Computed values

compound; symmetry; system; functional; remark; result
(100) Se1 Zr2 surface; Pnnm; -; the study of adsorption in BEEF-vdW (on RPBE's structures); -; BEEF-vdW error estimate for E_ads(H) 0.07 eV
Bi1 In1 S1; C2/m; -; G0W0 from r2SCAN; -; computed QP gap at the G0W0 level 0.87 eV
orthorhombic Y2TiO5; Pnma; interstitial Be; the study of a defect (r2SCAN, against HSE06's band edges, with one trapped carrier's self-interaction removed); -; "defect formation energy at mid-gap under the most favorable growth conditions -1.33 eV; formation energy of the interstitial with the Fermi level at midgap, referenced to the pure element -2.31 eV"
I5 P1 Sr4; C2/m; -; r2SCAN+U, at the ground state's structure; -; estimated depth of the Ce³⁺ 5d level below the conduction band edge 0.83 eV
(11-24) B4 Sc1 V1 surface; P6/mmm; -; GGA-PBEsol; -; workfunction 4.1 eV
(110) N2 Sc1 Zr1 surface; P4/mmm; -; r2SCAN meta-GGA; on (110), O next to Zr, H to N and Zr; "Ea(H2O* dissociation, r2SCAN) 0.12 eV; TS energy for H2O bond scission calculated with the r2SCAN meta-GGA -0.517 eV"
Cu2 Ge1 Te3; Imm2; -; r2SCAN+rVV10; 50% if the elements aren't told apart; largest {hkl} Wulff area fraction 31 %
Er1 Ir1 Si1; Pnma; -; r2SCAN meta-GGA; 4f moments left out; total magnetic moment per atom 0.0 Bohr magnetons per atom
W2C; Pbcn; interstitial Ne; GGA-PBEsol; -; "Eb of one added Ne atom -7.53 eV; lattice volume expansion due to a single neon interstitial 10.6 Å³; net cell magnetic moment change ΔM for one added Ne atom 0.00 μB"
Mg3 Ru1 Tm2; P4/mmm; neutral vacancy on the Tm sublattice; r2SCAN meta-GGA; 4f moments left out; change in total supercell magnetisation on introducing a vacancy 0.00 μB
(201) Bi1 Ca1 Pd1 surface; Pnma; -; r2SCAN+rVV10; -; surface energy per unit area 0.9 J/m²
B1 Hf4 N3; R-3m; -; r2SCAN+rVV10; -; "modulus of rigidity 167 GPa; Young modulus 409 GPa"
B2 RhAl; Pm-3m; (211) surface; r2SCAN meta-GGA; -; surface energy per unit area 2.3 J/m²
Re3 V1 Zr2; P63/mmc; -; r2SCAN meta-GGA; -; total magnetic moment per atom 0.0 Bohr magnetons per atom
Ag11 Cr1 F72 V12; C2/m; -; r2SCAN meta-GGA; the magnetic order is undecided; total magnetic moment per atom 0.1 Bohr magnetons per atom
Cr2 Mg1 Se4; Fd-3m; -; HSE06 hybrid DFT; -; computed min. direct gap 2.16 eV